First-principles data

ferroelectric orthorhombic hafnium(IV) oxide, Al at the Hf position next to Ta at the Hf position, charge -1, spin 1/2, about C1 symmetry, nucleus: Ta with 7 O at 1.97 to 2.33 Å, part of the defect and with the most spin | PBEsol on HSE06 geometries (remark: transition-metal guests' couplings missed their lab check; much of the isotropic part may be the PAW potential's error; the PAW potential made test molecules' isotropic parts too large; the electron may be partly the host's own; the orbital term is left out, and may be large; the isotropic part lacks core polarization) | isotropic hyperfine coupling constant of ¹⁸¹Ta -277 MHz